DFT results

third transition state for Si–N bond cleavage in SiF3-N(CH3)SiH3 (SiCN cluster model) by HF in water, 3 further explicit waters, etchant at 1 mol/L, associative path; at this point: Si-O forms by ωB97M-V/SMD//B3LYP-D4 => Si–N(leaving group) Wiberg bond index 0.48, IAO net charge q(Si) of the central atom 2.03 e, IAO charge on the leaving N -0.80 e, Wiberg index of the developing Si···O bond 0.05